{"compound": "Ta₂Mo₃Ni₇P₁₁S₂", "space_group": "P3m1, No. 156", "method": "r2SCAN meta-GGA", "enthalpy of formation [eV/atom]": -0.67}
{"compound": "Zn₂PtO₄", "space_group": "Cm, No. 8", "system": "(111) surface plane", "method": "r2SCAN meta-GGA", "remark": "may be polar", "γ_surf [J/m²]": 1.60}
{"compound": "HgScIO₆", "space_group": "P312, No. 149", "system": "(0001) surface plane", "method": "r2SCAN+rVV10", "IE (semilocal DFT) [eV]": 7.64, "semilocal EA [eV]": 6.32}
{"compound": "SmTiO₂N", "space_group": "Pmc2₁, No. 26", "method": "HSE06 hybrid DFT", "remark": "4f levels left out", "theoretical Eg^dir [eV]": 2.96}
{"compound": "HfMo₂N₄", "space_group": "Pnnm, No. 58", "method": "r2SCAN meta-GGA", "magnetic moment per atom [Bohr magnetons per atom]": 0.00}
{"compound": "Li₂₃Zr₁₂N₂₃", "space_group": "P31m, No. 157", "method": "r2SCAN meta-GGA", "ρ_calc [g/cm^3]": 4.32, "ΔE vs. competing phases [meV per atom]": 31, "crystal binding energy relative to isolated atoms [eV/atom]": 4.98}
{"compound": "SmTa₂₆C₂₇", "space_group": "Cm, No. 8", "method": "r2SCAN meta-GGA", "remark": "4f moments left out", "magnetic moment per atom [Bohr magnetons per atom]": 0.00}
{"compound": "Zn₂FeRu(P₂O₇)₂", "space_group": "P1̄, No. 2", "system": "(110) surface plane", "method": "the study of a molecule's splitting in DFT (r2SCAN, on a path from the gas that only a learned potential relaxed)", "remark": "on (110)", "r2SCAN activation energy for H₂ dissociation from the gas phase [eV]": 0}
{"compound": "AgAu2Sc2InO6", "space_group": "C2/m", "method": "r2SCAN meta-GGA", "bulk elastic modulus [GPa]": 139}
{"compound": "Pd3Hg", "space_group": "I4/mmm", "method": "r2SCAN with the RPA's correction", "RPA-corrected average energy of a set of vacancies [eV]": 1.40}
{"compound": "Zr₃GaBiN₂", "space_group": "P2₁/m, No. 11", "method": "r2SCAN meta-GGA", "ρ_calc [g/cm^3]": 8.23, "ΔE vs. competing phases [meV per atom]": 147, "crystal binding energy relative to isolated atoms [eV/atom]": 5.72, "DOS(EF) [per eV per atom]": 0.36}
{"compound": "PbSb₂(PO₄)₂(P₂O₇)₂", "space_group": "R3̄, No. 148", "method": "r2SCAN+rVV10", "mean atomic volume [A^3/atom]": 13.1}
{"compound": "Sc₂ZrMoN₄", "space_group": "P1̄, No. 2", "system": "(12̄1) surface plane", "method": "r2SCAN meta-GGA", "WF [eV]": 2.57}
{"compound": "Cs₂SrI₄", "space_group": "Pbam, No. 55", "system": "(001) surface plane", "method": "r2SCAN meta-GGA", "γ_surf [J/m²]": 0.15}
{"compound": "Gd₂ZrO₅", "space_group": "Cmcm, No. 63", "method": "r2SCAN+rVV10", "elongation of the equilibrium crystal shape": 1.08, "Wulff shape flatness": 1.23, "largest {hkl} Wulff area fraction [%]": 45, "mean specific surface energy of the Wulff polyhedron [J/m²]": 1.08, "ΔEf (5 nm particle) [eV/atom]": -3.604, "particle sphericity from the Wulff construction": 0.87}
{"compound": "Zn₃MoN₄", "space_group": "P4̄3m, No. 215", "method": "HSE06 hybrid DFT", "enthalpy of formation [eV/atom]": -0.19}
{"compound": "Ca₂NF", "space_group": "I4₁/amd, No. 141", "system": "(101) surface plane, atoms: as cut", "method": "r2SCAN meta-GGA", "IE (semilocal DFT) [eV]": 2.47, "semilocal EA [eV]": 0.26}
{"compound": "SrCoGe₃", "space_group": "I4mm, No. 107", "system": "(100) surface plane, no spin", "method": "r2SCAN meta-GGA", "γ_surf [J/m²]": 0.92}
{"compound": "rock-salt YS", "method": "r2SCAN+rVV10", "ρ_calc [g/cm^3]": 4.81, "ΔE vs. competing phases [meV per atom]": -35, "crystal binding energy relative to isolated atoms [eV/atom]": 6.02, "DOS(EF) [per eV per atom]": 0.44, "lab value": "density 4.83 g/cm³"}
{"compound": "InAl₆Sb₇", "space_group": "P6₃, No. 173", "method": "r2SCAN+rVV10", "modulus of elasticity in shear [GPa]": 30, "E [GPa]": 76}
{"compound": "Ba38LaMoBi16O16", "space_group": "I4/mmm", "method": "r2SCAN+rVV10", "enthalpy of formation [eV/atom]": -1.88}
{"compound": "Na₂Ba₄Ca₃MgB₆N₁₂", "space_group": "C2/m, No. 12", "method": "r2SCAN meta-GGA", "mean atomic volume [A^3/atom]": 15.0}
{"compound": "SrSn₂O₅", "space_group": "Cmcm, No. 63", "method": "HSE06 hybrid DFT", "enthalpy of formation [eV/atom]": -1.93}
{"compound": "ZrNbGaGe₃", "space_group": "C2, No. 5", "system": "(130) surface plane", "method": "r2SCAN meta-GGA", "γ_surf [J/m²]": 1.48}